{"compound": "Ag3BiTe4", "space_group": "P2/m", "system": "(111) surface", "method": "r²SCAN+rVV10", "surface energy σ [J/m2]": 0.34}
{"compound": "thortveitite-type cadmium pyroarsenate", "space_group": "C2/m, no. 12", "method": "an optimally tuned hybrid (PBE-based, with a spin-orbit correction)", "min. direct gap minus Eg (optimally tuned hybrid DFT) [eV]": 0.51}
{"compound": "Ti₁₀SmCa₈NaSi₁₀O₅₀", "space_group": "P1, no. 1", "method": "r2SCAN", "crystal density [g/cm3]": 3.70, "formation energy ΔEcp relative to the most competing phases [meV per atom]": 0}
{"compound": "Ca2Zn5Si", "space_group": "Amm2", "system": "(102) surface", "method": "r2SCAN", "surface energy σ [J/m2]": 1.03}
{"compound": "CdSrO₂(101) surface", "space_group": "Pnma, no. 62", "method": "r2SCAN", "surface energy σ [J/m2]": 1.10}
{"compound": "Ca5ZnO6", "space_group": "C2/m", "system": "(131) surface", "method": "r2SCAN", "energy change upon NH₃ adsorption on a metal or metalloid ion [eV]": -0.57}
{"compound": "Bi₂Sr₂O₂S₃", "space_group": "C2/m, no. 12", "method": "G0W0 with spin-orbit coupling", "calculated energy gap [eV]": 1.95}
{"compound": "Cd₇Cu₁₆PbSi₈Se₂₄S₈", "space_group": "Cm, no. 8", "method": "r²SCANh", "calculated energy gap [eV]": 1.68}